Simulation summary

AgBr (Cmcm) (lattice parameters set to InBr values) was studied in PBE (remark: doubtful), where its hole eff. mass (directional harmonic avg.) equals 1.305 m_e. Measurements on unstrained AgBr (Fm-3m) find a hole mass of 1.71 m_e (single crystal, polaron mass; one of two values from band anisotropy, cyclotron resonance).

A sheet of Ga2SeS was studied in PBE, where its average nearest-neighbor distance equals 2.428 Å, its thickness t measured between outermost atomic centres equals 4.729 Å, its length of lattice vector a equals 3.720 Å and its mean bond length between the Ga site and its 4 nearest neighbours equals 2.439 Å.

WMoP2I2 (P-6m2) was studied in SevenNet-0 (machine-learned potential) (remark: doubtful: it includes the strain energy of another functional's geometry), where its formation energy equals 0.0 eV per atom.

PbSiO3 (R32) was studied in PBE (remark: doubtful), where its density equals 7.791 g/cm^3. As measured, PbSiO3 (P2/c) has a density of 6.49 g/cm³ (crystalline).

WVS4 (P-6m2) (+1% (0001) biaxial strain) was studied in PBE+D3(BJ), where its magnetization M equals 0.1 μB per atom.

InAlGa2O6 (Cm) (+1.2% [100] uniaxial strain) was studied in PBEsol, where its ΔE vs. the undeformed cell equals 0.304 meV/atom and its σ (uniaxial, tension positive) equals 0.713 GPa.

Within PBEsol, Li2NbBiO6 (R-3) ((0001) biaxial strain, ε_∥ = +4.5%, ε_⊥ = 0) is found to have a calculated E_gap of 0.8 eV.

Within r²SCAN, Pb2Se2VO8Cl (P21) (under +1.5% shear between [010] and [100]) (remark: doubtful) is found to have an effective mass of electrons of 1.92 m_e.